tetragonal Au$_{3}$CaB in P4mm, #99 by GGA-PBEsol → elastic modulus C$_{33}$ 189.3 GPa, elastic modulus C$_{44}$ 2.59 GPa, polycrystalline Poisson's ratio ν (Hill average) 0.438
WMoCrC3 in P-6 by GGA-PBEsol → elastic modulus C$_{33}$ 899.1 GPa, elastic modulus C$_{44}$ 285.7 GPa, polycrystalline Poisson's ratio ν (Hill average) 0.216, v$_{L}$ (polycrystal) 8.236 km/s, polycrystalline shear wave velocity 4.957 km/s, Debye temperature (elastic) 769.2 K
tetragonal Ta$_{2}$SrO$_{6}$ in P4/mmm, #123 by GGA-PBEsol → elastic modulus C$_{33}$ 440.5 GPa, elastic modulus C$_{44}$ 56.25 GPa, polycrystalline Poisson's ratio ν (Hill average) 0.300, v$_{L}$ (polycrystal) 6.825 km/s, polycrystalline shear wave velocity 3.645 km/s, Debye temperature (elastic) 506.8 K
Mg4IrNiIn2 in P-6m2 by GGA-PBEsol → elastic modulus C$_{33}$ 123.0 GPa, elastic modulus C$_{44}$ 25.88 GPa, polycrystalline Poisson's ratio ν (Hill average) 0.335, v$_{L}$ (polycrystal) 4.375 km/s, polycrystalline shear wave velocity 2.180 km/s, Debye temperature (elastic) 274.5 K
rhombohedral HgCu$_{2}$O$_{3}$ in R$\bar{3}$m, #166 by GGA-PBEsol → elastic modulus C$_{33}$ 306.0 GPa, elastic modulus C$_{44}$ 7.76 GPa, polycrystalline Poisson's ratio ν (Hill average) 0.451, v$_{L}$ (polycrystal) 4.350 km/s, polycrystalline shear wave velocity 1.296 km/s, Debye temperature (elastic) 195.7 K
ScHfC2 in P63/mmc by GGA-PBEsol → elastic modulus C$_{33}$ 266.0 GPa, elastic modulus C$_{44}$ 156.9 GPa, polycrystalline Poisson's ratio ν (Hill average) 0.265, v$_{L}$ (polycrystal) 6.440 km/s, polycrystalline shear wave velocity 3.643 km/s, Debye temperature (elastic) 522.4 K
LaTi2Zn4 in I4/mmm by GGA-PBEsol → elastic modulus C$_{33}$ 184.3 GPa, elastic modulus C$_{44}$ 54.28 GPa, polycrystalline Poisson's ratio ν (Hill average) 0.232, v$_{L}$ (polycrystal) 5.104 km/s, polycrystalline shear wave velocity 3.015 km/s, Debye temperature (elastic) 385.0 K
tetragonal CdRb$_{2}$F$_{2}$Br$_{2}$ in I4/mmm, #139 by HSE → elastic modulus C$_{33}$ 24.21 GPa, elastic modulus C$_{44}$ 5.09 GPa, polycrystalline Poisson's ratio ν (Hill average) 0.275, v$_{L}$ (polycrystal) 2.758 km/s, polycrystalline shear wave velocity 1.536 km/s, Debye temperature (elastic) 171.0 K